Ga1 N1, Ga-site Sc complexed with Ga-site Zn, charge 0, spin 1/2, about Cs symmetry, nucleus: Ga with 4 N at 1.94 to 1.95 Å, 4.43 Å from the atom with the most spin, mean of 2 alike
functional: DD-PBE0 on HSE06 geometries
remark: the isotropic part lacks core polarization
Fermi contact term for ⁶⁹Ga: -11.7 MHz
dipolar hyperfine coupling T(⁶⁹Ga) (A∥ = A$_{iso}$ + 2T): 0.82 MHz

amorphous Ta2O5 with 4.7 OH per nm², reaction O-Ta(NtBu)(NEt2)2* + H2O → O-Ta(NtBu)(NEt2)(OH)* + HNEt2 (co-reactant's ligand exchange; following O-H* + Ta(NtBu)(NEt2)3 → O-Ta(NtBu)(NEt2)2* + HNEt2; the grafted Ta is bonded to one O of the surface), 1.27 nm² cell
functional: RPBE//r²SCAN+rVV10
remark: not checked against measurements; one patch of a glass that a learned potential made; the starting surface has a lower form
E$_{ads}$ of the unreacted molecule (negative = bound): -0.39 eV
reaction energy after desorption of the gaseous product, relative to the separated reactants: -1.00 eV
energy of reaction from isolated reactants to adsorbed products, before any product desorbs: -0.76 eV
desorption energy of the gas-phase product: -0.24 eV

Ir1 O2 (space group P4$_2$/mnm), vacancy-assisted Mg migration, substituting for Ir, as a complex with a vacant Ir site
functional: optB86b-vdW on r²SCAN geometries
remark: the same calculation in r2SCAN missed its lab check; a structure wasn't relaxed in its final electronic state
diffusion activation energy at constant vacancy concentration: 4.82 eV

the gas-phase dissociation Cu(acac)(PMe3) → Cu(acac) + PMe3, acac: acetylacetonato
functional: PBE0-D3(BJ)//ωB97X-D3(BJ)
remark: not checked against measurements
D_0: 1.87 eV